We ran DFT (r2SCAN) on polar orthorhombic (Pca21) Hf0.5Zr0.5O2 with Gd on 6.25% of the cation sites, Ge on 3.12% of the cation sites and compensating vacancies on 1.56% of the O sites (stress-free, one quasi-random Zr15Hf14Gd2GeO63 cell, uniform polarization reversal with the polar and spacer layers swapping roles) (remark: the same calculation in r2SCAN+rVV10 missed its lab check; real films switch at far lower fields) and found that its intrinsic coercive field from the maximum slope of the switching path, forward is 7.6 MV/cm and its backward-switching intrinsic Ec, from the steepest gradient of the energy–polarization path is 5.2 MV/cm.
When polar orthorhombic ZrO2 (space group 29) with a cation-site Sn fraction of 6.25% (stress-free, one quasi-random Zr30Sn2O64 cell, uniform polarization reversal through the tetragonal structure) is calculated with DFT (LDA) (remark: the same calculation in r2SCAN+rVV10 missed its lab check; real films switch at far lower fields), the intrinsic coercive field from the maximum slope of the switching path, forward is 10.2 MV/cm and the backward-switching intrinsic Ec, from the steepest gradient of the energy–polarization path is 10.6 MV/cm.
We ran r2SCAN+rVV10 on wurtzite Al0.75Sc0.25N with La on 2.08% of the cation sites (stress-free, one quasi-random Al35Sc12LaN48 cell, uniform polarization reversal through the layered hexagonal structure) (remark: this method missed its lab check; real films switch at far lower fields) and found that its intrinsic coercive field from the maximum slope of the switching path, forward is 19.1 MV/cm and its backward-switching intrinsic Ec, from the steepest gradient of the energy–polarization path is 17.8 MV/cm.
When polar orthorhombic (Pca21) Hf0.5Zr0.5O2 with Ga on 6.25% of the cation sites and compensating vacancies on 1.56% of the O sites ((001) film at -1% biaxial strain, one quasi-random Hf15Zr15Ga2O63 cell, uniform polarization reversal with the polar and spacer layers swapping roles) is calculated with DFT (r2SCAN) (remark: the same calculation in r2SCAN+rVV10 missed its lab check; real films switch at far lower fields), the intrinsic coercive field from the maximum slope of the switching path, forward is 8.6 MV/cm and the backward-switching intrinsic Ec, from the steepest gradient of the energy–polarization path is 6.1 MV/cm.
When wz-AlN with a cation-site Sc concentration of 25% ((0001) film at -2% biaxial strain, one quasi-random Al36Sc12N48 cell, uniform polarization reversal through the layered hexagonal structure) is calculated with DFT-PBEsol (remark: the same calculation in r2SCAN+rVV10 missed its lab check; real films switch at far lower fields), the intrinsic coercive field from the maximum slope of the switching path, forward is 32.6 MV/cm and the backward-switching intrinsic Ec, from the steepest gradient of the energy–polarization path is 32.2 MV/cm.
We ran DFT (LDA) on charge-compensated Nb-doped polar orthorhombic ZrO2 (Pca2_1) with Nb on 12.5% and vacancies on 3.12% of the cation sites (stress-free, one quasi-random Zr27Nb4O64 cell, uniform polarization reversal through the tetragonal structure) (remark: the same calculation in r2SCAN+rVV10 missed its lab check; the tetragonal structure is distorted; real films switch at far lower fields) and found that its intrinsic coercive field from the maximum slope of the switching path, forward is 9.8 MV/cm and its backward-switching intrinsic Ec, from the steepest gradient of the energy–polarization path is 9.5 MV/cm.
When Hf0.5Zr0.5O2:Ca (Pca2₁, 3.12% cation-site substitution, 1.56% of O sites vacant for charge balance) ((111) film at +2% biaxial strain, one quasi-random Zr16Hf15CaO63 cell, uniform polarization reversal through the tetragonal structure) is calculated with r2SCAN+rVV10 (remark: this method missed its lab check; the tetragonal structure is no minimum here, so the path may pass by others; real films switch at far lower fields), the intrinsic coercive field from the maximum slope of the switching path, forward is 8.4 MV/cm and the backward-switching intrinsic Ec, from the steepest gradient of the energy–polarization path is 5.1 MV/cm.
When HfO2 in space group Pca2₁ (No. 29) ((001) film at -1% biaxial strain, uniform polarization reversal through the tetragonal structure) is calculated with DFT (r2SCAN) (remark: the same calculation in r2SCAN+rVV10 missed its lab check; real films switch at far lower fields), the intrinsic coercive field from the maximum slope of the switching path, forward is 20.0 MV/cm and the backward-switching intrinsic Ec, from the steepest gradient of the energy–polarization path is 19.7 MV/cm.
When cation-codoped polar orthorhombic Hf0.5Zr0.5O2 containing Ga (12.5% of cation sites) and Ta (12.5% of cation sites) (stress-free, one quasi-random Hf12Zr12Ga4Ta4O64 cell, uniform polarization reversal through the tetragonal structure) is calculated with r2SCAN+rVV10 (remark: this method missed its lab check; the tetragonal structure is distorted; real films switch at far lower fields), the intrinsic coercive field from the maximum slope of the switching path, forward is 6.3 MV/cm and the backward-switching intrinsic Ec, from the steepest gradient of the energy–polarization path is 36.0 MV/cm.
We ran DFT (r2SCAN) on polar orthorhombic (Pca21) HfO2 with Ti on 9.38% of the cation sites (stress-free, one quasi-random Hf29Ti3O64 cell, uniform polarization reversal through the tetragonal structure) (remark: the same calculation in r2SCAN+rVV10 missed its lab check; the tetragonal structure is distorted; real films switch at far lower fields) and found that its intrinsic coercive field from the maximum slope of the switching path, forward is 9.9 MV/cm and its backward-switching intrinsic Ec, from the steepest gradient of the energy–polarization path is 17.1 MV/cm.
We ran DFT (r2SCAN) on polar orthorhombic (Pca21) ZrO2 with Ce on 12.5% of the cation sites, with the dopants filling adjacent cation planes in turn, normal to the polar phase's b axis (stress-free, Zr28Ce4O64 cell, uniform polarization reversal with oxygen crossing the cation planes, through Pbcm) (remark: the same calculation in r2SCAN+rVV10 missed its lab check; real films switch at far lower fields) and found that its intrinsic coercive field from the maximum slope of the switching path, forward is 13.4 MV/cm and its backward-switching intrinsic Ec, from the steepest gradient of the energy–polarization path is 13.4 MV/cm.
When wz-GaN with a cation-site Sc concentration of 45.8% (stress-free, one quasi-random Ga26Sc22N48 cell, uniform polarization reversal through the layered hexagonal structure) is calculated with DFT (LDA) (remark: the same calculation in r2SCAN+rVV10 missed its lab check; real films switch at far lower fields), the intrinsic coercive field from the maximum slope of the switching path, forward is 9.2 MV/cm and the backward-switching intrinsic Ec, from the steepest gradient of the energy–polarization path is 9.5 MV/cm.
We ran DFT (r2SCAN) on HfO2:Be (Pca2₁, 6.25% cation-site substitution, 3.12% of O sites vacant for charge balance) (stress-free, one quasi-random Hf30Be2O62 cell, uniform polarization reversal with oxygen crossing the cation planes, through Pbcm) (remark: the same calculation in r2SCAN+rVV10 missed its lab check; real films switch at far lower fields) and found that its intrinsic coercive field from the maximum slope of the switching path, forward is 23.5 MV/cm and its backward-switching intrinsic Ec, from the steepest gradient of the energy–polarization path is 15.9 MV/cm.
When polar orthorhombic HfO2 (space group 29) with a cation-site Ce fraction of 6.25% ((111) film at -2% biaxial strain, one quasi-random Hf30Ce2O64 cell, uniform polarization reversal with the polar and spacer layers swapping roles) is calculated with DFT-PBEsol (remark: the same calculation in r2SCAN+rVV10 missed its lab check; real films switch at far lower fields), the intrinsic coercive field from the maximum slope of the switching path, forward is 11.9 MV/cm and the backward-switching intrinsic Ec, from the steepest gradient of the energy–polarization path is 11.6 MV/cm.
We ran DFT (r2SCAN) on polar orthorhombic (Pca21) ZrO2 with Ca on 3.12% of the cation sites and compensating vacancies on 1.56% of the O sites ((111) film at 0% biaxial strain, one quasi-random Zr31CaO63 cell, uniform polarization reversal through the tetragonal structure) (remark: the same calculation in r2SCAN+rVV10 missed its lab check; real films switch at far lower fields) and found that its intrinsic coercive field from the maximum slope of the switching path, forward is 8.1 MV/cm and its backward-switching intrinsic Ec, from the steepest gradient of the energy–polarization path is 6.0 MV/cm.
When cation-codoped polar orthorhombic HfO2 containing Gd (12.5% of cation sites) and Ta (12.5% of cation sites) (stress-free, one quasi-random Hf24Gd4Ta4O64 cell, uniform polarization reversal with the polar and spacer layers swapping roles) is calculated with r2SCAN+rVV10 (remark: this method missed its lab check; another path to the same state is lower; real films switch at far lower fields), the intrinsic coercive field from the maximum slope of the switching path, forward is 11.6 MV/cm and the backward-switching intrinsic Ec, from the steepest gradient of the energy–polarization path is 11.9 MV/cm.
We ran r2SCAN+rVV10 on Al,Ce-codoped polar orthorhombic (Pca2_1) ZrO2 with Al on 6.25% and Ce on 3.12% of the cation sites and compensating vacancies on 1.56% of the O sites (stress-free, one quasi-random Zr29Al2CeO63 cell, uniform polarization reversal through the tetragonal structure) (remark: this method missed its lab check; real films switch at far lower fields) and found that its intrinsic coercive field from the maximum slope of the switching path, forward is 7.9 MV/cm and its backward-switching intrinsic Ec, from the steepest gradient of the energy–polarization path is 7.9 MV/cm.
We ran r2SCAN+rVV10 on Gd,Sc-codoped polar orthorhombic (Pca2_1) Hf0.5Zr0.5O2 with Gd on 6.25% and Sc on 6.25% of the cation sites and compensating vacancies on 3.12% of the O sites (stress-free, one quasi-random Hf14Zr14Gd2Sc2O62 cell, uniform polarization reversal with the polar and spacer layers swapping roles) (remark: this method missed its lab check; the polar phase is strongly distorted; real films switch at far lower fields) and found that its intrinsic coercive field from the maximum slope of the switching path, forward is 6.0 MV/cm and its backward-switching intrinsic Ec, from the steepest gradient of the energy–polarization path is 1.4 MV/cm.
When ZrO2:Al (Pca2₁, 6.25% cation-site substitution, 1.56% of O sites vacant for charge balance) ((001) film at +1% biaxial strain, one quasi-random Zr30Al2O63 cell, uniform polarization reversal with the polar and spacer layers swapping roles) is calculated with DFT (LDA) (remark: the same calculation in r2SCAN+rVV10 missed its lab check; real films switch at far lower fields), the intrinsic coercive field from the maximum slope of the switching path, forward is 6.8 MV/cm and the backward-switching intrinsic Ec, from the steepest gradient of the energy–polarization path is 3.6 MV/cm.
We ran DFT (r2SCAN) on polar orthorhombic (Pca21) HfO2 with Mg on 3.12% of the cation sites and compensating vacancies on 1.56% of the O sites ((001) film at -1% biaxial strain, one quasi-random Hf31MgO63 cell, uniform polarization reversal with oxygen crossing the cation planes, through Pbcm) (remark: the same calculation in r2SCAN+rVV10 missed its lab check; real films switch at far lower fields) and found that its intrinsic coercive field from the maximum slope of the switching path, forward is 18.2 MV/cm and its backward-switching intrinsic Ec, from the steepest gradient of the energy–polarization path is 18.1 MV/cm.
We ran DFT (LDA) on wurtzite-structure GaN containing 4.17 at.% calcium and 4.17 at.% hafnium relative to total cations (stress-free, one quasi-random Ga44Ca2Hf2N48 cell, uniform polarization reversal through the layered hexagonal structure) (remark: the same calculation in r2SCAN+rVV10 missed its lab check; real films switch at far lower fields) and found that its intrinsic coercive field from the maximum slope of the switching path, forward is 35.8 MV/cm and its backward-switching intrinsic Ec, from the steepest gradient of the energy–polarization path is 34.8 MV/cm.
We ran DFT (LDA) on polar orthorhombic (Pca21) ZrO2 with Gd on 6.25% of the cation sites and compensating vacancies on 1.56% of the O sites ((001) film at +1% biaxial strain, one quasi-random Zr30Gd2O63 cell, uniform polarization reversal with the polar and spacer layers swapping roles) (remark: the same calculation in r2SCAN+rVV10 missed its lab check; real films switch at far lower fields) and found that its intrinsic coercive field from the maximum slope of the switching path, forward is 5.2 MV/cm and its backward-switching intrinsic Ec, from the steepest gradient of the energy–polarization path is 5.4 MV/cm.
We ran DFT-PBEsol on wz-AlN with a cation-site La concentration of 8.33% ((0001) film at +3% biaxial strain, one quasi-random Al44La4N48 cell, uniform polarization reversal through the layered hexagonal structure) (remark: the same calculation in r2SCAN+rVV10 missed its lab check; real films switch at far lower fields) and found that its intrinsic coercive field from the maximum slope of the switching path, forward is 21.6 MV/cm and its backward-switching intrinsic Ec, from the steepest gradient of the energy–polarization path is 21.0 MV/cm.
When wurtzite Al0.67Sc0.33N with Y on 12.5% of the cation sites (stress-free, one quasi-random Al26Sc16Y6N48 cell, uniform polarization reversal through the layered hexagonal structure) is calculated with DFT (r2SCAN) (remark: the same calculation in r2SCAN+rVV10 missed its lab check; real films switch at far lower fields), the intrinsic coercive field from the maximum slope of the switching path, forward is 13.2 MV/cm and the backward-switching intrinsic Ec, from the steepest gradient of the energy–polarization path is 12.9 MV/cm.
We ran r2SCAN+rVV10 on polar orthorhombic Hf0.5Zr0.5O2 (space group 29) with a cation-site Ge fraction of 6.25% ((001) film at +2% biaxial strain, one quasi-random Hf15Zr15Ge2O64 cell, uniform polarization reversal with the polar and spacer layers swapping roles) (remark: this method missed its lab check; the path passes a structure below both polar states; real films switch at far lower fields) and found that its intrinsic coercive field from the maximum slope of the switching path, forward is 25.0 MV/cm and its backward-switching intrinsic Ec, from the steepest gradient of the energy–polarization path is 25.7 MV/cm.
When wz-Al0.67Sc0.33N with a cation-site Ga concentration of 16.7% ((0001) film at -1% biaxial strain, one quasi-random Al24Sc16Ga8N48 cell, uniform polarization reversal through the layered hexagonal structure) is calculated with r2SCAN+rVV10 (remark: this method missed its lab check; real films switch at far lower fields), the intrinsic coercive field from the maximum slope of the switching path, forward is 27.5 MV/cm and the backward-switching intrinsic Ec, from the steepest gradient of the energy–polarization path is 27.6 MV/cm.
We ran r2SCAN+rVV10 on polar orthorhombic (Pca21) HfO2 with Gd on 6.25% of the cation sites, Sc on 6.25% of the cation sites and compensating vacancies on 3.12% of the O sites (stress-free, one quasi-random Hf28Gd2Sc2O62 cell, uniform polarization reversal with oxygen crossing the cation planes, through Pbcm) (remark: this method missed its lab check; real films switch at far lower fields) and found that its intrinsic coercive field from the maximum slope of the switching path, forward is 20.0 MV/cm and its backward-switching intrinsic Ec, from the steepest gradient of the energy–polarization path is 21.5 MV/cm.
We ran DFT (LDA) on ZrO2:Cr (Pca2₁, 12.5% cation-site substitution, 3.12% of O sites vacant for charge balance) (stress-free, one quasi-random Zr28Cr4O62 cell, uniform polarization reversal with oxygen crossing the cation planes, through Pbcm) (remark: the same calculation in r2SCAN+rVV10 missed its lab check; includes an atom's hop to another site; real films switch at far lower fields) and found that its intrinsic coercive field from the maximum slope of the switching path, forward is 20.8 MV/cm and its backward-switching intrinsic Ec, from the steepest gradient of the energy–polarization path is 18.4 MV/cm.
When ZrO2:Mg (Pca2₁, 3.12% cation-site substitution, 1.56% of O sites vacant for charge balance) ((111) film at 0% biaxial strain, one quasi-random Zr31MgO63 cell, uniform polarization reversal with the polar and spacer layers swapping roles) is calculated with r2SCAN+rVV10 (remark: this method missed its lab check; real films switch at far lower fields), the intrinsic coercive field from the maximum slope of the switching path, forward is 8.9 MV/cm and the backward-switching intrinsic Ec, from the steepest gradient of the energy–polarization path is 7.0 MV/cm.
When Y-doped polar orthorhombic (Pca2_1) Hf0.5Zr0.5O2 with Y on 6.25% of cation sites, compensating vacancies on 1.56% and uncompensated vacancies on 1.56% of the O sites (stress-free, one quasi-random Hf15Zr15Y2O62 cell, uniform polarization reversal with oxygen crossing the cation planes, through Pbcm) is calculated with r2SCAN+rVV10 (remark: this method missed its lab check; real films switch at far lower fields), the intrinsic coercive field from the maximum slope of the switching path, forward is 15.9 MV/cm and the backward-switching intrinsic Ec, from the steepest gradient of the energy–polarization path is 15.4 MV/cm.
When ZrO2:Sc (Pca2₁, 6.25% cation-site substitution, 1.56% of O sites vacant for charge balance) (stress-free, one quasi-random Zr30Sc2O63 cell, uniform polarization reversal with oxygen crossing the cation planes, through Pbcm) is calculated with DFT (LDA) (remark: the same calculation in r2SCAN+rVV10 missed its lab check; real films switch at far lower fields), the intrinsic coercive field from the maximum slope of the switching path, forward is 15.4 MV/cm and the backward-switching intrinsic Ec, from the steepest gradient of the energy–polarization path is 15.0 MV/cm.
When polar orthorhombic (Pca21) HfO2 with Fe on 6.25% of the cation sites and compensating vacancies on 1.56% of the O sites (stress-free, one quasi-random Hf30Fe2O63 cell, uniform polarization reversal with the polar and spacer layers swapping roles) is calculated with DFT-PBEsol (remark: the same calculation in r2SCAN+rVV10 missed its lab check; another path to the same state is lower; real films switch at far lower fields), the intrinsic coercive field from the maximum slope of the switching path, forward is 14.8 MV/cm and the backward-switching intrinsic Ec, from the steepest gradient of the energy–polarization path is 12.8 MV/cm.